Computed values

Compound & Space group & Case & Method & Remark & Result & observed \\
\hline
KAuBr2 & P-3m1 & - & PBE & - & calculated smallest direct gap 1.045 eV & - \\
B2 TiZn & - & -0.8% (001) biaxial strain & WC & without LO-TO splitting & top optical phonon 236 cm-1 & - \\
HfSnSe2Te2 & - & sheet & PBEsol & doubtful & work function 5.21 eV & - \\
Sc$_4$InBN$_6$ & Cm & - & PET-OMAD-S (machine-learned potential) & - & energy of formation -1.23 eV/atom & - \\
Ni$_2$CoPd & P-6m2 & - & PBE & - & volume 12.2 Å³/atom & - \\
3R-MoS$_2$ & R3m & -0.75% (0001) biaxial strain & PBE+D3(BJ) & - & strain normal to the (0001) plane 0.396 % & - \\
SrAgSi$_3$ & I4mm & - & PBE & - & calculated band gap 0.00 eV & - \\
Li$_3$PS$_4$ & I-42m & - & PBEsol & - & calculated smallest direct gap 2.713 eV & - \\
DyY & P-6m2 & +2.4% [0001] uniaxial strain, lateral dimensions fixed & PET-OMat-S (machine-learned potential) & - & energy relative to the unstrained cell 3.555 meV/atom; uniaxial stress, positive in tension 1.468 GPa & - \\
Zr4Al2CN & P-3m1 & +2.4% biaxial strain in the (0001) plane & PBEsol & - & density of states within about 0.2 eV of the Fermi level 0.318 states/eV per atom; energy relative to the unstrained cell 15.06 meV/atom; mean in-plane stress, positive in tension 6.222 GPa & - \\
GeS & - & 2D slab & PBE & - & electron affinity 3.35 eV & - \\
YSc$_2$N$_3$ & C2/m & - & r2SCAN & - & lattice constant a 17.07 Å; lattice constant b 3.285 Å; lattice constant c 5.692 Å; density 4.875 g/cm³; mean distance to the nearest neighbour 2.291 Å; β of the conventional cell 109.5 ° & - \\
Sr2TiNbO6 & P4/mmm & - & SevenNet-0 (machine-learned potential) & - & bulk modulus 165 GPa & - \\
NaSi$_5$ & P-42$_1$m & - & PBEsol & doubtful: the k-mesh, or the interpolation on it, may be too coarse & density of states within about 0.4 eV of the Fermi level 0.229 states/eV per atom & - \\
Ga4S3Te3 & C2/m & - & r2SCAN+rVV10 & - & volume 24.0 Å³/atom & - \\
ZnSiO$_3$ & Ibam & C2/c before relaxation & PBEsol & doubtful: it includes the strain energy of another functional's geometry & energy of formation -2.22 eV/atom & ZnSiO3 (phase not stated): formation enthalpy = -1263 kJ/mol, or -2.6171 eV/atom (298 K) \\